DFT results

amorphous Al2O3 with 7.2 OH per nm², Mo(CO)6 adsorbed on a full inhibitor layer of butanoic acid (bound by nPrCOOH + OH* → C4H7O2* + H2O; 4.5 per nm²), 1.11 nm² cell | HSE06-D3(BJ)//r²SCAN+rVV10 (remark: not checked against measurements; one patch of a glass that a learned potential made; the slab has a lower form) | non-dissociative adsorption energy (negative if bound) -0.51 eV
clean (0001) facet of Co, reaction [C2H3O2]* + MoCl5 → Cl* + [C2H3O2]MoCl4* at a full inhibitor layer of acetic acid (bound by AcOH → C2H3O2* + ½ H2; 6.8 per nm²), simulation cell cross-section 1.47 nm² | r²SCAN+rVV10 (remark: not checked against measurements; an unconfirmed saddle) | ΔE‡ relative to the separated reactants 0.02 eV
adsorbate-free Si(001)-(2×1), reaction GeH3Cl(g) → GeH3* + Cl* (dissociative adsorption; the two halves go to facing atoms of two dimer rows) at whichever two nearby dimer atoms give the lowest path (bare Si and bare Si), periodic surface cell, 2.36 nm² | r²SCAN+rVV10 (remark: not checked against measurements) | adsorption energy before reaction (negative if bound) -0.64 eV | reaction energy ΔE, separated reactants → product, at the most favorable site found -2.73 eV
stepped (0001) surface of 4H-SiC (bilayer step height), all other surface sites capped by H, reaction SiCl3CH3(g) → SiCl2CH3* + Cl* (dissociative adsorption; SiCl2CH3 goes to the C atom and Cl to the Si atom) at an atom of a step's edge and a top atom bonded to it (bare C and bare Si), periodic surface cell, 2.62 nm² | r²SCAN+rVV10 | ΔZPE‡ (transition state minus adsorbed state) 0.00 eV | ΔE_ZPE of the TS with respect to the separated reactants 0.03 eV | ZPE contribution to the adsorption energy of the precursor state before reaction 0.03 eV | zero-point energy correction to the reaction energy from the separated reactants to the product 0.07 eV
gas-phase dissociation TeCl(OiPr) → TeCl + OiPr | PBE0-D3(BJ)//ωB97X-D3(BJ) (remark: not checked against measurements) | bond strength (BDE, 0 K) 2.19 eV
a-Ga2O3, Ga atom (neighbours O at 1.78, 1.88, 1.91 and 1.94 Å; nearest metal Ga at 2.79 Å; 1.91 Å from the defect) at an O vacancy (charge +1; the missing O was bonded to 3 Ga; nearest metals Ga at 1.8 Å, Ga at 1.8 Å, Ga at 1.9 Å, Ga at 3.4 Å and Ga at 3.5 Å) | r²SCAN (remark: not checked against measurements; a learned potential made the glass; this method's Ga and In couplings were 30 to 70% too small in two measured radicals; the isotropic part lacks core polarization; this form is never the stable one in HSE06) | ⁶⁹Ga Fermi-contact hyperfine constant 26.1 MHz | ⁶⁹Ga principal HFCC (smallest in magnitude) 15.9 MHz | intermediate-magnitude ⁶⁹Ga A-tensor principal component 18.4 MHz | ⁶⁹Ga hyperfine principal value (largest in magnitude) 44.0 MHz
substitutional S on Ru sites at the RuAl(110)/TiN(111) interface (N-terminated TiN), 1 solute per 1.64 nm², 13:21 surface unit cell match, twist angle 11.3°, TiN strain 1.7% and -1.2% | r²SCAN (remark: not checked against measurements; an idealized interface, with no sites tried inside the TiN) | energy change on moving the solute from a substitutional site in bulk RuAl to the most stable segregation site -1.61 eV
an adatom of Sb on free-standing monolayer antimonene (buckled honeycomb) | rev-vdW-DF2 (remark: depends on the cell's size; not checked against measurements) | E^f[X^0] with μ_Sb fixed at bulk elemental Sb 1.29 eV | formation energy when neutral (with Sb from the monolayer itself) 1.09 eV
the reaction cyclo[C(CHC)CCCHCH]* → cyclo[CCCCHCH]* + CHC* on Ru(10-15) | harmonic transition-state theory on RPBE//rev-vdW-DF2 | log10 of the forward rate constant in s⁻¹ at 200 °C 1.9 | log10 of the forward rate constant in s⁻¹ at 300 °C 3.9 | log10 of the forward rate constant in s⁻¹ at 400 °C 5.3 | lg(k_rev/s⁻¹) at 300 °C, site-normalised, unit coverages 2.8
amorphous phase of InGaZnO4 (270 K/ps quench), O atom (bonded to 2 Ga and 1 Zn; 3.56 Å from the defect) at interstitial H (charge -1; as H on metal; nearest metals Zn at 1.7 Å, In at 1.9 Å, Zn at 2.6 Å, Ga at 2.8 Å and Ga at 3.0 Å) | LAK on r²SCAN geometries (remark: such values missed their lab check; a learned potential made the glass; usually not the lowest form at this charge) | ¹⁷O quadrupole coupling constant (C_Q) 5.50 MHz
F on the S sublattice in 2D Janus WSSe (2H, free-standing monolayer) | r²SCAN+rVV10 (remark: such values missed their lab check) | (+/0) level relative to the valence band maximum 0.96 eV | (+/0) level's depth below the conduction band minimum 0.89 eV | position of the +1/0 defect transition level relative to E_vac -4.71 eV | (0/−) level relative to the valence band maximum 1.97 eV | (0/−) level's depth below the conduction band minimum -0.12 eV | position of the 0/-1 defect transition level relative to E_vac -3.70 eV
the aqueous cleavage of the Si-Si bond of SiH2(OH)-Si(SiH3)2GeH3 (a cluster model of SiGe) by F⁻, 3 further explicit waters, etchant at 1 mol/L, associative path | B3LYP-D4/C-PCM (remark: this method missed its lab check) | ΔG at 25 °C from the lower to the upper of the two points defining the ωB97M-V barrier 52.3 kJ/mol
amorphous Si3N4 with 4.3×10¹⁴ cm⁻² NH2 and 4.3×10¹⁴ cm⁻² NH, reaction [C2H3O2]* + Mo(cht)(CO)3 → [C2H3O2]Mo(cht)(CO)2* + CO (Mo(cht)(CO)3 = tricarbonyl(cycloheptatriene)molybdenum) at a full inhibitor layer of acetic acid (bound by AcOH + NH2* → C2H3O2* + NH3; 4.3 per nm²), 10 Pa gas pressure, 1.16 nm² cell | transition-state theory on HSE06-D3(BJ)//r²SCAN+rVV10 (remark: not checked against measurements; an unconfirmed saddle; its edge-sharing tetrahedra may be unusually reactive; one patch of a glass that a learned potential made; the slab has a lower form; with estimated vibrations) | log10(r_net / s⁻¹) per site at 150 °C, competing reactions neglected -13.7 | log10(r_net / s⁻¹) per site at 250 °C, competing reactions neglected -11.3 | log10(r_net / s⁻¹) per site at 350 °C, competing reactions neglected -9.6
loss of Cl⁻ from ScCl3(CO) on gas-phase electron attachment to leave neutral ScCl2(CO) | CCSD(T)//ωB97X-D3(BJ) (remark: not checked against measurements) | thermochemical threshold at 0 K 1.57 eV
a free-standing (100) film of 6 cation layers cut from polar orthorhombic (Pca21) Hf0.5Zr0.5O2, polar axis c, Hf and Zr in alternate planes, with 2 HF taken up on each face per 26 Å² cell | one-shot HSE06 on r²SCAN+rVV10 orbitals and geometries (remark: not checked against measurements; sensitive to the arrangement of H; the k-mesh can miss a band edge) | bulk-based EA of the positively polarized surface 2.54 eV | depth of the bulk conduction band minimum below the vacuum level of the negative polar face 2.72 eV
perovskite-type SrHfO3 with 2 Al on the Hf sublattice and 1 vacancy on the O sublattice per 8 formula units, lowest arrangement found, stress-free, space group Amm2, pseudocubic axes a ≤ b ≤ c | r²SCAN+rVV10 (remark: not checked against measurements; includes local shifts around the defects) | mean Hf polar displacement along the a axis 0.004 angstrom | average polar displacement of Hf along b 0.004 angstrom | mean polar displacement Δ_Hf along c 0.000 angstrom | ionic polarisation (point-charge model, formal valences) 0.5 μC/cm²
CH2CH2CH2C on the (111) surface of iridium | rev-vdW-DF2 | net Bader charge of the adsorbate -0.31 e | ΔΦ upon adsorption (1 adsorbate per 1.03 nm²) -0.70 eV | top harmonic vibrational frequency of the adsorbed species 2982 cm^-1
the aqueous cleavage of the Si-O bond of SiF2-O in the ring SiF2O(SiH2O)3 (a cluster model of SiO2) by water (helped by H3PO4), 3 further explicit waters, etchant at 1 mol/L, associative path | PBE0-D3(BJ)/SMD//B3LYP-D4 (remark: this method missed its lab check; the change with temperature is unreliable) | per-bond log10 TST rate (rate in s⁻¹) for 1 M etchant at T = 80 °C 3.4 | per-bond log10 TST rate (rate in s⁻¹) for 1 M etchant at T = 160 °C 3.2
Ca2AgSi3 (Fmmm), r2SCAN structure, axes a < b < c | r²SCAN + SOC | Fermi velocity averaged over the Fermi surface 5.07 ×10⁵ m/s
zincblende Si0.5Ge0.5, Hg_Si, atomically ordered alloy, net magnetization 2 μB/cell (q = 0), 1 μB/cell (q = -1) | r²SCAN (remark: the spin is unsure; the carrier changes its orbital on the way; such barriers missed their lab check, and real ones can be far lower) | Marcus barrier for electron capture in charge state 0 1.26 eV | non-radiative hole-capture barrier by Marcus theory, starting from charge state -1 0.26 eV
a single Ir adatom on Cu(110) under 3% of biaxial tension | transition-state theory on PBEsol with r²SCAN+rVV10's prefactor (remark: not checked against measurements; the adatom is metastable, as it's lower once it enters or rearranges the surface) | surface-diffusion hop rate per path, second-lowest-barrier direction, 25 °C 5.5e-24 s⁻¹ | surface-diffusion hop rate per path, second-lowest-barrier direction, 100 °C 7.6e-17 s⁻¹ | surface-diffusion hop rate per path, second-lowest-barrier direction, 250 °C 1e-08 s⁻¹ | surface-diffusion hop rate per path, second-lowest-barrier direction, 400 °C 0.00034 s⁻¹
a-HfO2 slab with 6.7 surface OH per nm², reaction O-H* + RuCpEt(CO)2 → O-RuEt(CO)2* + CpH (RuCpEt(CO)2 = dicarbonyl(cyclopentadienyl)(ethyl)ruthenium), 10 Pa gas pressure, 1.19 nm² cell | transition-state theory on r²SCAN+rVV10 (remark: this method missed its lab check on sticking probabilities; a higher saddle may lie on the way; one patch of a glass that a learned potential made) | Arrhenius activation energy at 250 °C, relative to the adsorbed state 1.24 eV | log10(ν / s⁻¹) of the reaction out of the adsorbed state at 250 °C 12.4 | log10[k(250 °C)/s⁻¹] for the adsorbed precursor state reacting 0.4 | log10(k_rev/s⁻¹) at 250 °C 7.8 | base-10 logarithm of the reactive sticking coefficient, 250 °C -8.8
interstitial Mo in amorphous SiBCN containing 8% H, charge state +2, E_F at midgap, averaged over the lowest-energy site of each cell | r²SCAN (remark: not checked against measurements; the glass is a bond-switching model; charge or spin leaves the guest in some cells; the guest binds to a flaw of the glass in some cells; the glass settled further in some cells) | solution energy referenced to bulk Mo 2.22 eV | solution energy relative to an isolated Mo atom -3.40 eV
rutile germania (P4_2/mnm), Al_Ge | DD-RSH-CAM | minimum Al–O interatomic distance in charge state +1 1.77 angstrom | Al off-site displacement, q = +1 0.27 angstrom | minimum Al–O interatomic distance in charge state 0 1.82 angstrom | Al off-site displacement, q = 0 0.11 angstrom | minimum Al–O interatomic distance in charge state -1 1.89 angstrom | Al off-site displacement, q = -1 0.00 angstrom